Computed values

1. Cr5 Ge1 (P3̄m1): DFT (r2SCAN) net magnetic moment μ 0.33 Bohr magnetons per atom
2. Ge1 Pb1 S8 Sn6 (Cm): r2SCAN+rVV10 net magnetic moment μ 0.00 Bohr magnetons per atom
3. Au1 Cr1 Cu1 O5 (I4/mmm): r2SCAN+U net magnetic moment μ 0.00 Bohr magnetons per atom
4. In1 Si1 Zn3 (P3): DFT (r2SCAN) net magnetic moment μ 0.00 Bohr magnetons per atom
5. SrTi2H6 (R-3m): DFT (r2SCAN) net magnetic moment μ 0.02 Bohr magnetons per atom
6. Al1 Cr1 Fe1 Sc1 Te6 (P1̄): r2SCAN+rVV10 (remark: the magnetic order is undecided) net magnetic moment μ 0.30 Bohr magnetons per atom
7. Hg2 Na2 Te3 (R3̄m): optB86b-vdW net magnetic moment μ 0.00 Bohr magnetons per atom
8. S6 Sb2 Si1 (C2): r2SCAN+rVV10 net magnetic moment μ 0.00 Bohr magnetons per atom
9. B1 Ni1 Pd8 (C2/m): DFT (PBEsol) (remark: the magnetic order is undecided) net magnetic moment μ 0.00 Bohr magnetons per atom
10. TaV4CoGa4 (P4/m): DFT (r2SCAN) net magnetic moment μ 0.00 Bohr magnetons per atom
11. Co3 Cu5 Ni2 Pd2 (P4/nmm): DFT (r2SCAN) (remark: the magnetic order is undecided) net magnetic moment μ 0.58 Bohr magnetons per atom
12. Ga1 Hf1 O6 Sb1 (Pnc2): r2SCAN+rVV10 net magnetic moment μ 0.00 Bohr magnetons per atom
13. Lu2 O5 Ru1 (P6₃/mmc): DFT (r2SCAN) net magnetic moment μ 0.00 Bohr magnetons per atom
14. Ba2 Cl4 K2 S1 (Pm): DFT (r2SCAN) net magnetic moment μ 0.00 Bohr magnetons per atom
15. Sn2O4Se (Cm): r2SCAN+rVV10 net magnetic moment μ 0.00 Bohr magnetons per atom
16. In1 Mg1 N3 Si1 (Cc): DFT (r2SCAN) net magnetic moment μ 0.00 Bohr magnetons per atom
17. As2 Se2 Te1 (P2₁/c): r2SCAN+D4 net magnetic moment μ 0.00 Bohr magnetons per atom
18. Co1 F6 Nb1 (I4/mmm): r2SCAN+U (remark: the magnetic order is undecided) net magnetic moment μ 0.38 Bohr magnetons per atom
19. In2 O2 Sn1 (P3m1): r2SCAN+rVV10 net magnetic moment μ 0.00 Bohr magnetons per atom
20. F1 Si1 Sn1 (P1̄): r2SCAN+rVV10 net magnetic moment μ 0.00 Bohr magnetons per atom
21. B6 Ce1 Fe1 Mn1 (C2/m): DFT (r2SCAN) net magnetic moment μ 0.00 Bohr magnetons per atom
22. Al1 In2 Mn1 Ti4 (P4/mmm): DFT (r2SCAN) net magnetic moment μ 0.00 Bohr magnetons per atom
23. Te6 Ti1 Zn2 Zr1 (C2/m): r2SCAN+rVV10 (remark: the magnetic order is undecided) net magnetic moment μ 0.00 Bohr magnetons per atom
24. Fe1 O6 Ti2 (P4₂/mnm): r2SCAN+U net magnetic moment μ 0.00 Bohr magnetons per atom
25. F4 Na1 Nd1 (P3): r2SCAN0 (remark: 4f moments left out) net magnetic moment μ 0.00 Bohr magnetons per atom
26. Ca1 Fe1 O4 Sc1 (P4/nmm): r2SCAN+U net magnetic moment μ 0.00 Bohr magnetons per atom
27. Al1 Cu2 Fe1 O5 (P1̄): r2SCAN+U net magnetic moment μ 0.00 Bohr magnetons per atom
28. Hf1 Ni1 Se4 (P6₃/mmc): r2SCAN+rVV10 net magnetic moment μ 0.00 Bohr magnetons per atom
29. Cu1 Sb2 (Pnnm): r2SCAN+rVV10 net magnetic moment μ 0.00 Bohr magnetons per atom
30. Ba2 O5 Ta1 (P1̄): DFT (r2SCAN) net magnetic moment μ 0.00 Bohr magnetons per atom
31. γ-indium sesquiselenide (P6₁): HSE06+D3 net magnetic moment μ 0.00 Bohr magnetons per atom
32. dititanium trioxide (Ti₂O₃) (C2/c): r2SCAN+U net magnetic moment μ 0.00 Bohr magnetons per atom